formula, case, method, remark, "Mo 3d5/2 binding energy (referenced to the Fermi level, calibrated to one measured line) [eV]", Mo 3d5/2 BE shift from the substrate signal [eV]
bare Mo(110) slab, "surface Mo atom (bonded to 10 Mo, and to Cl and Si of the adsorbate; 0.2 Å above the adsorbate-free surface's top heavy atom; one of 2 alike) beside reacted Si(nPr)Cl3 (split into C3H7Si (on Mo) and 3 × Cl (on Mo)), areal coverage of 0.89 per square nanometer", PBEsol ΔSCF on r²SCAN+rVV10 geometries, "its lab check passed, but had no case like this; other products may be lower", 227.83, -0.07